crystal & space group & case & method & remark & result \\
\hline
Hg$_4$PbSe$_4$Te & I$\bar{4}$m2 & at the lattice parameters of CdHg$_4$Se$_4$Te & DFT (LDA) & doubtful: the gap is so narrow that the bands may be crossed or inverted & calculated energy gap 0.02 eV \\
Rb$_2$Ca$_2$SbBi & P4mm & +1.5% axial strain in the [100] direction & DFT-HSE06 & - & calculated lowest direct band-gap energy E$_{dir}$ 1.805 eV \\
ordered ZnTe$_{0.5}$Se$_{0.5}$ & Cm & +0.8% biaxial strain parallel to (001) & DFT-PBEsol & doubtful & average high-frequency dielectric constant 6.918; orientationally averaged refractive index in the long-wavelength limit 2.630 \\
ordered Si$_{0.5}$Ge$_{0.5}$ & P2$_1$ & -3% axial strain in the [100] direction & DFT-HSE06 & - & calculated lowest direct band-gap energy E$_{dir}$ 1.384 eV \\